First-principles data

H-terminated Ge(001)-(2×1) except at the reaction site, reaction Si2H5* → SiH* + SiH4(g) (elimination from an adsorbed fragment; the group's SiH3 leaves with one of its own H atoms) at the two atoms of one dimer (Ge-Si2H5 and Ge-H), slab model with a 2.56 nm² lateral cell by RPBE//r2SCAN+rVV10 (remark: not checked against measurements) => reaction energy with products at infinite separation 1.70 eV, reaction energy ΔE before by-product desorption, products adsorbed 1.91 eV, energy of desorption of the gaseous product -0.21 eV
non-crystalline Si3N4 with areal densities of 4.3 F and 4.3 NH per square nanometre, reaction MoF6 → MoF5* + F* (opening one of the surface's Si-N bonds), 1.16 nm² of surface per supercell by optB88-vdW//r2SCAN+rVV10 (remark: not checked against measurements; its edge-sharing tetrahedra may be unusually reactive; one patch of a glass that a learned potential made; the slab has a lower form) => ΔE, separated reactants → adsorbed products -1.14 eV